Computed values

Crystal, Space group, Case, Functional, Remark, Result
PbSnSSe, P21/m, "(010) surface, 6.3 Å film", HSE12s, -, ionization energy 4.71 eV
Cu3LiCl4, I-42m, -, HSE, -, hole mass (harmonic mean over directions) 1.504 m_e; median energy of the optical transitions 10.24 eV
SnHfS2Te2, Cm, "substitutional Sb on the Te site (site 3 of 3), site fraction 1/12", GGA-PBEsol, -, substitution energy 0.97 eV
ordered Hf0.5Ti0.5Zr2N, C2/m, -, OFR2, doubtful: it includes the strain energy of another functional's geometry, energy of mixing from HfZr2N and TiZr2N in the Immm structure 8.821 meV/atom
WTaAs2, Amm2, -, r²SCAN, -, density 12.98 g/cm³; mean distance to the nearest neighbour 2.600 Å; lattice constant a 12.82 Å; lattice constant b 3.362 Å; lattice constant c 9.160 Å; mean distance from W to its 5 nearest neighbours 2.621 Å
Cu2Gd, Fd-3m, -, r²SCAN, -, net magnetic moment 2.57 μB/atom
ordered Sn0.5Ge0.5, R3m, "neutral native Ge interstitial, Sn-rich limit, 32-atom supercell", vdW-DF2, doubtful: it includes the strain energy of another functional's geometry, formation energy 2.84 eV
ZrCu2STe2, C2/m, -, GGA-PBEsol, doubtful: the gap is so narrow that the bands may be inverted, mean electron effective mass 1.38 m_e
RbK5P2, P3m1, "(11-20) surface, 14.1 Å film", GGA-PBEsol, -, electron affinity 2.24 eV
AgCrTi2(110) surface, P4/mmm, film thickness 4.3 Å, r²SCAN, -, surface energy 1.93 J/m2
ThLi2Cs2Se4, C2/m, "neutral Li vacancy, 27 atoms/cell", r²SCAN, -, mean outward shift of the defect site's first shell of neighbours 0.066 Å; largest shift of a host atom 0.122 Å
Ba3As(11-20) surface, R-3m, film thickness 6.9 Å, r²SCAN, -, density of states within about 0.2 eV of the Fermi level 0.867 states/eV per atom
Ti4Hf3N7, R-3m, "substitutional Pb on the Hf site (site 2 of 2), x_Pb = 16.7%", r²SCAN, "doubtful: the cells may differ in a second way, such as a distortion that only some of them made, so their differences needn't come from the stated change", mean distance from the doped site to its 6 nearest neighbours 2.914 Å
Sr2Pb4Te3Se3, C2/m, -, vdW-DF3-opt2, doubtful: it includes the strain energy of another functional's geometry, energy of mixing from SrPb2Te3 and SrPb2Se3 in the P-3m1 structure 20.58 meV/atom
Ni5Al3, Cmmm, "Pd substituting for Ni (next to 6 Al and 6 Ni), 1 in 20", GGA-PBEsol, -, substitution energy -0.24 eV
Ag2SnSe2Te, Cmc21, "(010) surface, 7.5 Å film", GGA-PBEsol, -, computed band gap 0.59 eV